Computed values

We ran PBEsol ΔSCF on r2SCAN+rVV10 geometries on a C atom (bonded to 3 H and C) of intact adsorbed EtOH on bare Cu2O(111) (coverage 0.81 per nm²) (remark: its lab check passed, but had no case like this; another termination may be more stable; the surface is metastable, as it has a lower form; includes a rearrangement of the slab) and found that its core-level C 1s binding energy (from the vacuum level of the adsorbate-free surface, calibrated to one measured line) is 290.29 eV.
When Mn at the Σ5(001) twist GB in fcc Cu (occupying Cu lattice sites, 3.13 solutes per nm²) is calculated with DFT-r2SCAN, the shortest Mn-Cu distance is 2.65 Å, the Bader charge of the Mn solute is 0.76 e, the expansion normal to the boundary, relative to the clean one is 0.08 Å and the magnetic moment of the Mn solute is 4.09 μB.
We ran DFT-PBEsol on migration of the Zn_Ta–v_Ta pair in body-centered cubic Ta (path: the lowest for long-range travel) and found that its migration barrier is 0.83 eV.
When NiCp(NO) adsorbed on Ni-terminated δ-Ni2Si(100) (axes b < a < c) precovered with 15.3 Si per nm² (1.05 nm² cell) is calculated with rev-vdW-DF2, the shortest bond from adsorbate Ni to surface Si is 2.27 Å, the shortest bond from adsorbate N to surface Si is 1.83 Å, the shortest bond from adsorbate O to surface Si is 1.75 Å, the longest Ni-C bond length within the adsorbate is 2.17 Å, the longest C-C bond length within the adsorbate is 1.45 Å and the Ni-N bond length within the adsorbate is 1.99 Å.